Simulation summary

[a mean-field microkinetic model on optB88-vdW//rev-vdW-DF2 (worse than guessing on published processes)] thermal ALD of Rh on Rh(111) using RhCl3 and Si2H6, doses: 10 Pa for 2 s then 100 Pa for 10 s, with 5 s purges (remark: this model missed its lab check; some by-products' volatility is assumed; self-limited growth, with solid RhSi favoured): net Rh loading per cycle at T = 100 °C = 3.4 atoms/nm²